{"compound": "InGaS₃", "space_group": "R3c", "method": "DFT-PBE", "Voigt–Reuss–Hill shear modulus [GPa]": 17.21, "isotropic Young's modulus in the Voigt–Reuss–Hill (VRH) scheme [GPa]": 47.67, "frequency of the highest optical mode at Γ in the computed cell [cm-1]": 330.9, "alloy formation enthalpy from the R3̄c parent compounds In₂S₃ and Ga₂S₃ [meV atom⁻¹]": 15.84, "Hill-averaged Poisson ratio": 0.385, "longitudinal sound velocity vl (polycrystalline) [km/s]": 4.534}
{"compound": "MgHg₄S₅", "space_group": "I4̄m2", "method": "MACE-MPA-0 (machine-learned potential)", "Voigt–Reuss–Hill shear modulus [GPa]": 15.64, "isotropic Young's modulus in the Voigt–Reuss–Hill (VRH) scheme [GPa]": 42.41, "C11 [GPa]": 76.73, "C12 [GPa]": 27.63, "C13 [GPa]": 43.58, "C33 [GPa]": 58.82}
{"compound": "Pb₅SSe₄", "space_group": "Immm", "method": "DFT-PBE", "Voigt–Reuss–Hill shear modulus [GPa]": 27.65, "isotropic Young's modulus in the Voigt–Reuss–Hill (VRH) scheme [GPa]": 69.55, "Hill-averaged Poisson ratio": 0.258, "longitudinal sound velocity vl (polycrystalline) [km/s]": 3.295, "polycrystalline shear wave velocity [km/s]": 1.883}
{"compound": "Sr₂ZnTeO₆", "space_group": "Fm3̄m", "method": "MACE-MPA-0 (machine-learned potential)", "Voigt–Reuss–Hill shear modulus [GPa]": 61.01, "isotropic Young's modulus in the Voigt–Reuss–Hill (VRH) scheme [GPa]": 156.5, "C11 [GPa]": 182.4, "C12 [GPa]": 88.88, "C44 [GPa]": 72.88, "frequency of the highest optical mode at Γ in the computed cell [cm-1]": 721.5}
{"compound": "Ag₃Al₄", "space_group": "R3m", "method": "MACE-MPA-0 (machine-learned potential)", "Voigt–Reuss–Hill shear modulus [GPa]": 26.78, "isotropic Young's modulus in the Voigt–Reuss–Hill (VRH) scheme [GPa]": 72.29, "C11 [GPa]": 107.2, "C12 [GPa]": 62.72, "C13 [GPa]": 61.21, "C33 [GPa]": 142.4}
{"compound": "MgZn₂SiO₅", "space_group": "P4/nmm", "method": "rigid-ion Morse (force field)", "Voigt–Reuss–Hill shear modulus [GPa]": 74.48, "isotropic Young's modulus in the Voigt–Reuss–Hill (VRH) scheme [GPa]": 192.3, "C11 [GPa]": 273.7, "C12 [GPa]": 70.69, "C13 [GPa]": 123.3, "C33 [GPa]": 198.7}
{"compound": "Hg₄ZnSe₅", "space_group": "R3m", "method": "PET-OMat-S (machine-learned potential)", "Voigt–Reuss–Hill shear modulus [GPa]": 15.82, "isotropic Young's modulus in the Voigt–Reuss–Hill (VRH) scheme [GPa]": 42.26, "Hill-averaged Poisson ratio": 0.336, "longitudinal sound velocity vl (polycrystalline) [km/s]": 2.993, "polycrystalline shear wave velocity [km/s]": 1.488, "Debye temperature ΘD from the average sound velocity [K]": 161.2}
{"compound": "In₆AlAs₄Sb₃", "space_group": "Imm2", "method": "PET-OMat-S (machine-learned potential)", "Voigt–Reuss–Hill shear modulus [GPa]": 22.61, "isotropic Young's modulus in the Voigt–Reuss–Hill (VRH) scheme [GPa]": 57.97}